{"formula": "Hf6CN5", "sg": "C2/m", "xc": "GGA-PBEsol", "density [g/cm³]": 13.90, "mean distance to the nearest neighbour [Å]": 2.242, "lattice constant a [Å]": 5.523, "lattice constant b [Å]": 9.569, "lattice constant c [Å]": 5.529, "β of the conventional cell [°]": 109.5}
{"formula": "ordered Ba0.5Ca0.5MgO2", "sg": "P4/mmm, No. 123", "xc": "GGA-PBE", "density [g/cm³]": 4.120, "mean distance to the nearest neighbour [Å]": 2.203, "lattice constant a [Å]": 4.079, "lattice constant c [Å]": 7.024, "mean distance from the Mg site to its 4 nearest neighbours [Å]": 2.040}
{"formula": "Fe3IrNiPt3", "sg": "P2/m, No. 10", "xc": "GGA-PBEsol", "density [g/cm³]": 15.73, "mean distance to the nearest neighbour [Å]": 2.576, "lattice constant a [Å]": 4.622, "lattice constant b [Å]": 2.666, "lattice constant c [Å]": 8.725, "β of the conventional cell [°]": 99.69}
{"formula": "InO6Sc3", "sg": "R3, No. 146", "xc": "GGA-PBEsol", "density [g/cm³]": 4.863, "mean distance to the nearest neighbour [Å]": 2.062, "lattice constant a [Å]": 5.352, "lattice constant c [Å]": 14.27, "mean distance from the Sc site to its 6 nearest neighbours [Å]": 2.120}